Simulation summary

When scandium aluminum boride (Sc3Al2B2) [Cmmm, #65] is calculated with r2SCAN meta-GGA, the bulk modulus is 110 GPa. When potassium tetracyanothallate(III) [I4_1/a, #88] is calculated with r2SCAN+rVV10, the bulk modulus is 14 GPa. We ran r2SCAN meta-GGA on Ca3Ni4Sn4 intermetallic [I-43m, #217] and found that its bulk modulus is 80 GPa. We ran r2SCAN meta-GGA on Zr5Ni4Al intermetallic [P4/m, #83] and found that its bulk modulus is 140 GPa. When Ca9Fe2N8 [C2/m] is calculated with r2SCAN meta-GGA, the bulk modulus is 57 GPa. We ran r2SCAN+rVV10 on CrPSe2S2 [C2/m, #12] and found that its bulk modulus is 30 GPa. When HfGeS3 [Pnma, #62] is calculated with r2SCAN+rVV10, the bulk modulus is 28 GPa. When SrMgCu10 [Pmmm] is calculated with r2SCAN meta-GGA, the bulk modulus is 105 GPa. When ScNi4Sn intermetallic [F-43m, #216] is calculated with r2SCAN meta-GGA, the bulk modulus is 167 GPa. When Sr2ScO3 [Immm] is calculated with r2SCAN meta-GGA, the bulk modulus is 114 GPa. We ran r2SCAN meta-GGA on potassium aluminum telluride (KAlTe2) [I4/mcm, #140] and found that its bulk modulus is 21 GPa. When Mg3MnTe4 [P-43m] is calculated with r2SCAN meta-GGA, the bulk modulus is 38 GPa.